DFT results

KMg4Sb3 (potassium magnesium antimonide) (#166), (0001) biaxial strain, ε∥ = +3%, ε⊥ = 0 / HSE06 / calculated band gap: 1.09 eV